Simulation summary

We ran BEEF-vdW on In1 Lu2 N1 Sc1 (space group No. 123) and found that its B<sub>0</sub> is 96 GPa.
When ordered Sn<sub>0.5</sub>Ge<sub>0.5</sub>Pb<sub>2</sub> (space group No. 8) is calculated with PET-OMAD-S (machine-learned potential), the B<sub>0</sub> is 34 GPa.
When Ag1 Ba1 F1 Te1 (space group No. 129) is calculated with SevenNet-l3i5 (machine-learned potential), the B<sub>0</sub> is 38 GPa.
We ran rVV10 on Bi1 Br3 (space group No. 148) and found that its B<sub>0</sub> is 13 GPa.
When Bi2 O6 Pb1 Zn1 (space group No. 146) is calculated with MACE-MPA-0 (machine-learned potential), the B<sub>0</sub> is 67 GPa.
We ran PET-OMat-S (machine-learned potential) on Ni5 Rh4 Ru1 (space group No. 156) and found that its B<sub>0</sub> is 221 GPa.
We ran rVV10 on C20H16Cl4Cu4As4 (space group P-1) and found that its B<sub>0</sub> is 13 GPa.
We ran PET-OMat-S (machine-learned potential) on Ni2 Si3 V1 (space group No. 160) and found that its B<sub>0</sub> is 149 GPa.
When Ba2 O2 S2 Si1 (space group No. 11) is calculated with MACE-MPA-0 (machine-learned potential), the B<sub>0</sub> is 36 GPa.
When As1 S5 W1 (space group No. 15) is calculated with DFT-PBEsol, the B<sub>0</sub> is 33 GPa.
We ran SevenNet-0 (machine-learned potential) on Au4 Ca5 In1 (space group No. 123) and found that its B<sub>0</sub> is 46 GPa.
When Ga1 Li5 Mn2 (space group No. 55) is calculated with PET-OMat-S (machine-learned potential), the B<sub>0</sub> is 27 GPa.